formula & symmetry & lab value & theory & E$_f$ [eV/atom] \\
\hline
Mn$_2$AlPb & I4mm & - & OFR2 & 0.18 \\
monoclinic ZrO2 & P21/c & formation enthalpy -258.5 kcal/mol (monoclinic, 298 K) & MACE-MPA-0 (machine-learned potential) & -3.53 \\